Fddd Ag2SeO4(001) on P-3m1 MgBr2(0001)
functional: r2SCAN+rVV10
ideal work of separation: 0.233 J m⁻²
d$_{min}$ (film–substrate): 3.05 angstrom
interface dipole Δ: 0.366 eV

film of full-Heusler Co$_{2}$FeGa(111) on tetragonal WSi$_{2}$(110)
functional: r2SCAN+rVV10
ideal work of separation: 4.57 J m⁻²
d$_{min}$ (film–substrate): 2.19 angstrom
interfacial contact potential: -0.217 eV

R-3m Sr3V2O8(0001) on Fd-3m Ge(100)
functional: r2SCAN+rVV10
ideal work of separation: 0.605 J m⁻²
d$_{min}$ (film–substrate): 1.93 angstrom
interface dipole Δ: -3.10 eV

film of cubic Mg$_{3}$NF$_{3}$(100) on cubic SrS(100)
functional: r2SCAN+rVV10
ideal work of separation: 1.36 J m⁻²
d$_{min}$ (film–substrate): 2.44 angstrom
interface dipole Δ: -0.600 eV

Im-3m Li(110) on P21/m Ir4Si5(10-1), fit 4
functional: r2SCAN+rVV10
ideal work of separation: 2.53 J m⁻²
d$_{min}$ (film–substrate): 2.44 angstrom
interfacial contact potential: -1.38 eV

film of orthorhombic Zn$_{2}$SnO$_{4}$(010) [spinel (110)] on cubic InAs(110)
functional: r2SCAN+rVV10
ideal work of separation: 1.55 J m⁻²
d$_{min}$ (film–substrate): 2.11 angstrom
interface dipole Δ: -0.0562 eV

film of hexagonal ZnO(10$\bar{1}$0) on t-HfO$_{2}$(001)
functional: r2SCAN+rVV10
ideal work of separation: 1.57 J m⁻²
d$_{min}$ (film–substrate): 1.95 angstrom
interface dipole Δ: -0.794 eV

film of cubic BaSnO$_{3}$(110) on rhombohedral BiFeO$_{3}$(11$\bar{2}$0)
functional: r2SCAN+rVV10
ideal work of separation: 2.97 J m⁻²
d$_{min}$ (film–substrate): 2.04 angstrom
interface dipole Δ: -0.510 eV

film of rock-salt NbN(100) on cubic Mg$_{3}$P$_{2}$(100)
functional: r2SCAN+rVV10
remark: this method failed a lab check: work of separation
ideal work of separation: 1.03 J m⁻²

Fm-3m CaF2(111) on P42/m La2Pd2O5(100)
functional: r2SCAN+rVV10
ideal work of separation: 0.695 J m⁻²
d$_{min}$ (film–substrate): 2.25 angstrom
interface dipole Δ: -0.151 eV

film of tetragonal Sn(110) on rhombohedral Ge$_{4}$As$_{2}$Te$_{7}$(0001)
functional: r2SCAN+rVV10
remark: this method failed a lab check: work of separation
ideal work of separation: 0.464 J m⁻²

film of hexagonal InGaO$_{3}$(10$\bar{1}$2) on cubic CaO(100)
functional: r2SCAN+rVV10
ideal work of separation: 1.35 J m⁻²
d$_{min}$ (film–substrate): 2.14 angstrom
interface dipole Δ: 2.85 eV

film of cubic CdSe(100) on cubic HgF$_{2}$(100)
functional: r2SCAN+rVV10
ideal work of separation: 1.76 J m⁻²
d$_{min}$ (film–substrate): 2.15 angstrom
interface dipole Δ: -0.420 eV

film of bct In(110) on orthorhombic NdBO$_{3}$(101), fit 2
functional: r2SCAN+rVV10
remark: this method failed a lab check: work of separation
ideal work of separation: 0.537 J m⁻²

film of monoclinic XeF$_{3}$(010) on orthorhombic Te$_{2}$SO$_{7}$(010)
functional: r2SCAN+rVV10
ideal work of separation: 0.152 J m⁻²
d$_{min}$ (film–substrate): 2.77 angstrom
interface dipole Δ: -0.340 eV

film of tetragonal TiAlN$_{2}$(001) [rock salt (100)] on fcc Cu(111), fit 4
functional: r2SCAN+rVV10
ideal work of separation: 2.40 J m⁻²
d$_{min}$ (film–substrate): 2.37 angstrom
interfacial contact potential: -3.27 eV

film of cubic BaO(100) on tetragonal Ba$_{3}$In$_{2}$O$_{6}$(001)
functional: r2SCAN+rVV10
ideal work of separation: 0.520 J m⁻²
d$_{min}$ (film–substrate): 2.53 angstrom
interface dipole Δ: -0.277 eV

film of face-centered cubic Pd(100) on cubic ZnS(100), fit 2
functional: r2SCAN+rVV10
remark: this method failed a lab check: work of separation
ideal work of separation: 2.38 J m⁻²

Pm-3m HoTl(110) on Im-3m W(110)
functional: r2SCAN+rVV10
ideal work of separation: 3.37 J m⁻²
d$_{min}$ (film–substrate): 2.90 angstrom
interfacial contact potential: -1.08 eV

SbPO$_{4}$ homobilayer
functional: r2SCAN+rVV10
W$_{sep}$: 0.471 J m⁻²
tangential interface stiffness (K$_{t}$): 47.2 GPa/nm
van der Waals gap (nucleus to nucleus): 1.88 angstrom

P4/mbm YB4(001) on Pnma TiSi(210)
functional: r2SCAN+rVV10
ideal work of separation: 2.89 J m⁻²
d$_{min}$ (film–substrate): 2.01 angstrom
interfacial contact potential: 0.0745 eV

film of cubic BaMoO$_{3}$(100) on hexagonal BaAgP(10$\bar{1}$0)
functional: r2SCAN+rVV10
remark: this method failed a lab check: work of separation
ideal work of separation: 0.665 J m⁻²

Fm-3m ErSb(100) on Fd-3m Ge(110), fit 2
functional: r2SCAN+rVV10
remark: this method failed a lab check: work of separation
ideal work of separation: 1.09 J m⁻²

Fm-3m TaN(100) on Pca21 HfO2(100)
functional: r2SCAN+rVV10
remark: this method failed a lab check: work of separation
ideal work of separation: 2.46 J m⁻²

C2/m Ta2Te3(20-1) on P4/mmm K2PdCl4(100)
functional: r2SCAN+rVV10
remark: this method failed a lab check: work of separation
ideal work of separation: 0.186 J m⁻²

film of bct In(101) on orthorhombic NbB(001), fit 4
functional: r2SCAN+rVV10
ideal work of separation: 2.48 J m⁻²
d$_{min}$ (film–substrate): 2.39 angstrom
interfacial contact potential: 0.551 eV

P-3m1 PtSe2(0001) on Fd-3m ScNi2(111)
functional: r2SCAN+rVV10
ideal work of separation: 3.29 J m⁻²
d$_{min}$ (film–substrate): 2.23 angstrom
interfacial contact potential: 1.16 eV

film of orthorhombic Ag$_{2}$SeO$_{4}$(011) on cubic InP(110)
functional: r2SCAN+rVV10
ideal work of separation: 1.14 J m⁻²
d$_{min}$ (film–substrate): 2.18 angstrom
interface dipole Δ: -0.00421 eV

film of hexagonal InN(10$\bar{1}$0) on rhombohedral La$_{4}$Ti$_{3}$O$_{12}$(10$\bar{1}$4)
functional: r2SCAN+rVV10
ideal work of separation: 1.37 J m⁻²
d$_{min}$ (film–substrate): 2.11 angstrom
interface dipole Δ: 0.644 eV

film of rhombohedral Sr$_{2}$NI(10$\bar{1}$1) on cubic Si(100), fit 2
functional: r2SCAN+rVV10
ideal work of separation: 0.682 J m⁻²
d$_{min}$ (film–substrate): 2.63 angstrom
interface dipole Δ: -1.27 eV

I-42d AgGaSe2(110) on P4mm BaTiO3(110)
functional: r2SCAN+rVV10
ideal work of separation: 0.934 J m⁻²
d$_{min}$ (film–substrate): 1.89 angstrom
interface dipole Δ: 1.78 eV

film of wurtzite-stannite Cu$_{2}$MgSiS$_{4}$(010) on rhombohedral NaInSe$_{2}$(01$\bar{1}$2)
functional: r2SCAN+rVV10
ideal work of separation: 0.235 J m⁻²
d$_{min}$ (film–substrate): 2.48 angstrom
interface dipole Δ: 0.454 eV